| Formula | Space group | Case | Theory | Result |
|---|---|---|---|---|
| Sc-Cu-Bi compound Sc2Cu2Bi | P4/mbm | (101)-oriented surface, d_slab = 5.0 Å | DFT-HSE06 | density of states within about 0.2 eV of the Fermi energy 0.563 states/eV per atom |
| chromium aluminum fluoride CrAlF6 | R-3 | (11-20)-oriented surface, d_slab = 12.4 Å | HLE16 | magnetic moment per atom 0.38 Bohr magnetons per atom |
| thallium nickel oxide TlNiO3 | Pnma | (001)-oriented surface, d_slab = 5.2 Å | DFT-r2SCAN | EA 5.88 eV |
| (11-20) Br6GeTlY surface | P312 | d_slab = 7.2 Å | PET-OMat-S (machine-learned potential) | specific surface energy 0.11 J m-2 |
| indium selenide In2Se | Cmcm | (001)-oriented surface, d_slab = 12.0 Å | DFT-PBEsol | density of states within about 0.2 eV of the Fermi energy 0.234 states/eV per atom |
| La2NiPdZn | Cm | - | DFT-PBEsol | density of states within about 0.4 eV of the Fermi energy 0.781 states/eV per atom; Hill shear modulus 22.81 GPa; Hill-averaged Young's modulus 62.68 GPa; alloy formation enthalpy from the Immm parent compounds La2Ni2Zn and La2Pd2Zn 6.946 meV atom⁻¹; Hill-averaged Poisson ratio 0.374; isotropic aggregate VP 3.740 km s⁻¹ |
| scandium zirconium gallium nitride Sc2ZrGaN | P4/mmm | - | DFT-r2SCAN | unit-cell edge length a 4.354 Å; unit cell dimension c 4.446 Å |
| Fe-Co-Ni compound Fe2CoNi3 | Cmmm | - | DFT (LDA) | magnetic moment per atom 1.46 Bohr magnetons per atom |